Calculated properties

formula, system, functional, remark, s-orbital spin population in the atom's PAW sphere [electrons], p-electron spin moment of the atom within its PAW sphere [electrons], local d spin magnetization in the PAW sphere [electrons]
low-density a-InGaZnO4 model with ρ = 5.24 g·cm⁻³, "In atom (neighbours O at 1.99, 2.03, 2.07 and 2.11 Å; nearest metal Zn at 3.27 Å; 4.49 Å from the defect) at an O vacancy (charge +1; the missing O was bonded to 2 In, 1 Ga and 1 Zn; nearest metals Ga at 1.8 Å, Zn at 2.3 Å, In at 2.4 Å, In at 3.1 Å and Ga at 3.7 Å)", LAK on r²SCAN geometries, a learned potential made the glass; this form is never the stable one in HSE06, 0.003, 0.000, 0.000